Compound & Symmetry & System & Functional & Remark & Result \\
\hline
triclinic Hg5(SO4)S4 & No. 1 & (010) surface plane & band alignment in G0W0 (on r2SCAN's bands) & a learned potential puts a cut that couldn't be used 0.10 J/m² lower; the crystal distorts in a learned potential & G₀W₀ ionization energy (IE) of the lowest-energy facet 7.18 eV; G0W0 electron affinity 4.42 eV \\
monoclinic BaZn3O4 & No. 11 & (100) surface plane & band alignment in G0W0 (on r2SCAN's bands) & - & G₀W₀ ionization energy (IE) of the lowest-energy facet 4.44 eV; G0W0 electron affinity 0.67 eV \\
trigonal Rb4Y2CdHfO8 & No. 149 & (11-24) surface plane & band alignment in G0W0 (on r2SCAN's bands) & about 0.5 eV less on a face of like energy; a learned potential puts a cut that couldn't be used 0.16 J/m² lower & G₀W₀ ionization energy (IE) of the lowest-energy facet 5.92 eV; G0W0 electron affinity 0.64 eV \\
In3Al2F9 & P63/m & (10-10) surface & band alignment in G0W0 (on r2SCAN's bands) & - & G₀W₀ ionization energy (IE) of the lowest-energy facet 8.37 eV; electron affinity χ of the lowest-energy surface from G_0W_0 1.32 eV \\
cubic MgSc2O4 & No. 227 & (100) surface plane & band alignment in G0W0 (on r2SCAN's bands) & - & G₀W₀ ionization energy (IE) of the lowest-energy facet 7.40 eV; electron affinity χ of the lowest-energy surface from G_0W_0 0.58 eV \\
monoclinic BaSr(TeO3)2 & No. 4 & (100) surface plane & band alignment in G0W0 (on r2SCAN's bands) & - & G₀W₀ ionization energy (IE) of the lowest-energy facet 7.06 eV; electron affinity χ of the lowest-energy surface from G_0W_0 1.08 eV \\
orthorhombic Ba4CaTeO8 & No. 65 & (100) surface plane & band alignment in G0W0 (on r2SCAN's bands) & the crystal distorts in a learned potential & G₀W₀ ionization energy (IE) of the lowest-energy facet 5.01 eV; G0W0 electron affinity 0.12 eV \\
orthorhombic K2AlICl4 & No. 57 & (110) surface plane & band alignment in G0W0 (on r2SCAN's bands) & about 0.8 eV more on a face of like energy & G₀W₀ ionization energy (IE) of the lowest-energy facet 7.06 eV; electron affinity χ of the lowest-energy surface from G_0W_0 0.95 eV \\
trigonal BaSiTeO6 & No. 149 & (11-22) surface plane & band alignment in G0W0 (on r2SCAN's bands) & about 0.5 eV more on a face of like energy & G₀W₀ ionization energy (IE) of the lowest-energy facet 8.69 eV; electron affinity χ of the lowest-energy surface from G_0W_0 2.26 eV \\
Y3ScO6 & Ia-3 & (111) surface & G₀W₀@r2SCAN, with the vacuum from r2SCAN & - & G₀W₀ ionization energy (IE) of the lowest-energy facet 7.43 eV; electron affinity χ of the lowest-energy surface from G_0W_0 1.49 eV \\
orthorhombic PbTiSnO6 & No. 29 & (010) surface plane & band alignment in G0W0 (on r2SCAN's bands) & about 0.8 eV less on a face of like energy & G₀W₀ ionization energy (IE) of the lowest-energy facet 8.84 eV; G0W0 electron affinity 6.27 eV \\
monoclinic zinc diazide & No. 5 & (20-1) surface plane & band alignment in G0W0 (on r2SCAN's bands) & a learned potential puts a cut that couldn't be used 0.05 J/m² lower & G₀W₀ ionization energy (IE) of the lowest-energy facet 8.43 eV; electron affinity χ of the lowest-energy surface from G_0W_0 1.92 eV \\
orthorhombic YWB4 & No. 55 & (211) surface plane & band alignment in G0W0 (on r2SCAN's bands) & about 0.6 eV less on a face of like energy & G₀W₀ ionization energy (IE) of the lowest-energy facet 4.73 eV; G0W0 electron affinity 4.34 eV \\
orthorhombic Al4O2(BO4)(BO3) & No. 36 & (010) surface plane & band alignment in G0W0 (on r2SCAN's bands) & - & G₀W₀ ionization energy (IE) of the lowest-energy facet 10.38 eV; electron affinity χ of the lowest-energy surface from G_0W_0 1.68 eV \\
hexagonal Li2MgO2 & No. 194 & (0001) surface plane & band alignment in G0W0 (on r2SCAN's bands) & from the mean of two faces 1.9 eV apart; the crystal distorts in a learned potential & G₀W₀ ionization energy (IE) of the lowest-energy facet 6.79 eV; electron affinity χ of the lowest-energy surface from G_0W_0 0.01 eV \\
tetragonal RaBa(O2)2 & No. 129 & (001) surface plane & band alignment in G0W0 (on r2SCAN's bands) & - & G₀W₀ ionization energy (IE) of the lowest-energy facet 5.91 eV; G0W0 electron affinity 1.06 eV \\